First-principles data

- InAlSe3 (Cc): vdW-DF2 energy of formation -0.82 eV per atom
- ordered Mg₀.₅Cd₀.₅Te (No. 160): MACE-MPA-0 (machine-learned potential) energy of formation -0.69 eV per atom
- FeAsS₄ (No. 12): HSE06 (remark: not the ground state; doubtful: it includes the strain energy of another functional's geometry) energy of formation -0.15 eV per atom
- ordered Cs₀.₂₅Li₀.₇₅Cl (No. 65): PBEsol energy of formation -1.74 eV per atom
- Ta4NbVC3 (P3m1): PBEsol energy of formation -0.60 eV per atom
- K₃BiTe₄ (No. 217): SCAN+rVV10 energy of formation -0.70 eV per atom
- Ca₂La₂Ir (No. 123): r2SCAN+rVV10 energy of formation -0.36 eV per atom
- Co3PdNi8 (C2/m): PBEsol energy of formation 0.03 eV per atom
- MnW₃V₈ (No. 115): SevenNet-0 (machine-learned potential) energy of formation -0.04 eV per atom
- ScAl2In3Se6 (Cm): PBEsol energy of formation -0.78 eV per atom
- Sc₂GaAlN₄ (No. 10): PET-OMat-S (machine-learned potential) energy of formation -1.25 eV per atom
- ordered ScTe₀.₅S₀.₅ (No. 160): r2SCAN energy of formation -1.75 eV per atom
- In₂GaAlP₄ (No. 38): PET-OMAD-S (machine-learned potential) energy of formation -0.33 eV per atom
- KInS₂ (No. 166): SCAN (remark: doubtful: it includes the strain energy of another functional's geometry) energy of formation -1.15 eV per atom
- NaCuHgSiSSe3 (P1): r2SCAN energy of formation -0.58 eV per atom
- InAl2SbAs2 (P3m1): r2SCAN energy of formation -0.39 eV per atom
- CaS3 (P-421m): r2SCAN+D3(BJ) energy of formation -1.22 eV per atom
- Ti4TaNbMo6 (Cm): AM05 (remark: doubtful: it includes the strain energy of another functional's geometry) energy of formation -0.13 eV per atom
- Rh₂AgIn (No. 123): PBEsol energy of formation -0.03 eV per atom
- HgB₂C₈N₈ (No. 164): optPBE-vdW energy of formation 0.25 eV per atom
- ScZrCu6 (P4/mmm): optB88-vdW (remark: doubtful: it includes the strain energy of another functional's geometry) energy of formation 0.00 eV per atom
- InGa₅BSb₇ (No. 160): PBEsol energy of formation 0.05 eV per atom
- TlVF₆ (No. 166): PBEsol energy of formation -2.57 eV per atom
- Mo₄S₃SeTe₄ (No. 156): LDA (remark: doubtful: it includes the strain energy of another functional's geometry) energy of formation -0.59 eV per atom
- Zr₄N (No. 221): SCAN energy of formation -0.84 eV per atom
- CaCdV2O7 (C2): PBEsol energy of formation -2.43 eV per atom
- Li₂SrSiO₄ (No. 121): SOGGA11 energy of formation -2.35 eV per atom
- CdSb₂PbO₆ (No. 146): r2SCAN energy of formation -1.19 eV per atom
- AgTlInAlF6 (F-43m): PBEsol energy of formation -2.24 eV per atom
- Cd₆ZnS₇ (No. 160): PBEsol energy of formation -0.66 eV per atom
- Sc₂TiN (No. 71): SG4 energy of formation -0.98 eV per atom
- Cs₂Na₂CdP₂ (No. 166): PBEsol+D3(BJ) (remark: doubtful: it includes the strain energy of another functional's geometry) energy of formation -0.26 eV per atom